First-principles data

NbS3-I / G0W0@r2SCAN / complexity factor of the electrons by G0W0 2.6 / electron mass by G0W0, in the lightest direction 0.36 mₑ / electron mass by G0W0, in the heaviest direction 3.84 mₑ / assured complexity factor of the electrons by G0W0 2.6 / assured density-of-states mass of the electrons by G0W0 1.22 mₑ
Ag2HgSiTeS3 (Cm) / G0W0@r2SCAN / complexity factor of the electrons by G0W0 1 / electron mass by G0W0, in the lightest direction 0.20 mₑ / electron mass by G0W0, in the heaviest direction 0.27 mₑ / assured complexity factor of the electrons by G0W0 1 / assured density-of-states mass of the electrons by G0W0 0.22 mₑ
MgSc2S4 thiospinel / G0W0@r2SCAN / complexity factor of the electrons by G0W0 0.9 / electron mass by G0W0, in the lightest direction 0.57 mₑ / electron mass by G0W0, in the heaviest direction 0.57 mₑ / assured complexity factor of the electrons by G0W0 0.9 / assured density-of-states mass of the electrons by G0W0 0.54 mₑ
2H-LiNbS2 (P6_3/mmc, no. 194) / G0W0@r2SCAN / complexity factor of the electrons by G0W0 6 / electron mass by G0W0, in the lightest direction 0.50 mₑ / electron mass by G0W0, in the heaviest direction 0.68 mₑ / assured complexity factor of the electrons by G0W0 6 / assured density-of-states mass of the electrons by G0W0 2.00 mₑ